Computed values

- zinc metatitanate (10-14) with a cesium bromide (110) overlayer: r2SCAN+rVV10 with HSE06 band edges valence offset (film less substrate) 0.77 eV, conduction offset (film less substrate) 1.57 eV
- calcium metaantimonate (11-20) with a silica(101) [I-42d] overlayer: r2SCAN+rVV10 with HSE06 band edges valence offset (film less substrate) -0.61 eV, conduction offset (film less substrate) 2.41 eV
- P-3m1 SrZn2P2(0001) on I4/mmm Na2HgO2(001): r2SCAN+rVV10 with HSE06 band edges valence offset (film less substrate) 1.96 eV, conduction offset (film less substrate) 0.61 eV
- distrontium silicide (100) with an AlInN2(010) [wurtzite (10-10)] overlayer: r2SCAN+rVV10 with HSE06 band edges valence offset (film less substrate) -1.25 eV, conduction offset (film less substrate) 0.47 eV